Calculated properties

bare Co(0001) slab, surface Co atom (bonded to 9 Co, and to S of the adsorbate; 0.1 Å above the adsorbate-free surface's top heavy atom; one of 2 alike) beside intact adsorbed MeSH, coverage 1.19 per nm² / RPBE ΔSCF on r²SCAN+rVV10 geometries (remark: its lab check passed, but had no case like this; its calibration, in a metal, may not carry over; at best metastable, as a reacted form is lower; about the mean of a spin-split line) / Co 2p3/2 XPS peak position on a Fermi-referenced binding-energy scale calibrated with one measured line: 778.19 eV